According to PBE+D3, In₇P₅As₂ in Imm2, #44 (29% unlike-species pairs, Imm2 ordering) has a formation energy of -0.25 eV/atom.
At the GGA-PBE level, the Cd-Ag-Cu compound CdAgCu₂ in P4/mmm, #123 (remark: doubtful: it relaxed to a cell whose proportions differ from the given one's by over 8%) shows a formation energy of 0.05 eV/atom.
According to GGA-PBE, the barium cobalt boride Ba₃Co₈B₆ in Fmmm, #69 has a formation energy of -0.07 eV/atom.
According to revTPSS, the lead aluminum tantalum oxide Pb₂AlTaO₆ in P4/mmm, #123 has a formation energy of -2.23 eV/atom.
At the PET-MAD-S 1.6 (machine-learned potential) level, the yttrium aluminum nitride YAl₂N₃ in P3̄m1, #164 shows a formation energy of -1.42 eV/atom.
At the PET-MAD-S 1.6 (machine-learned potential) level, hexagonal CdTe shows a formation energy of -0.58 eV/atom. Experiment gives CdTe (F-43m) a formation enthalpy of -92 kJ/mol (298 K).
At the PET-OMat-S (machine-learned potential) level, the Ni-Sn-Bi compound Ni₃Sn₂Bi₂ in C2/m, #12 shows a formation energy of -0.07 eV/atom.
At the GGA-PBEsol level, HfZrVN3 in P3m1 (remark: doubtful) shows a formation energy of -1.66 eV/atom.
At the vdW-DF-cx level, the barium strontium zirconium oxide BaSrZr₂O₆ in Cmmm, #65 (remark: doubtful: it includes the strain energy of another functional's geometry) shows a formation energy of -3.60 eV/atom.
According to SevenNet-0 (machine-learned potential), the lanthanum aluminum ruthenium oxide La₂AlRuO₆ in R3̄, #148 has a formation energy of -2.70 eV/atom.
At the PET-MAD-S 1.6 (machine-learned potential) level, the Hf-Zr compound HfZr in Cm, #8 shows a formation energy of -0.01 eV/atom.
At the GGA-PBEsol level, the Co-Ag-Cu compound Co₂AgCu₃ in Pm, #6 shows a formation energy of 0.21 eV/atom.
According to GGA-PBE, the magnesium manganese sulfide MgMn₄S₆ in R3̄, #148 (remark: doubtful: it includes the strain energy of another functional's geometry) has a formation energy of -0.74 eV/atom.
At the GGA-PBEsol level, Ga3Al5N8 in P3m1 (P3m1 order with 12% unlike pairs) shows a formation energy of -1.18 eV/atom.
At the r2SCAN meta-GGA level, the Sn-Bi compound SnBi in I4̄m2, #119 shows a formation energy of 0.12 eV/atom.
According to r2SCAN+rVV10, Li12Ga4SO11 in Amm2 has a formation energy of -1.87 eV/atom.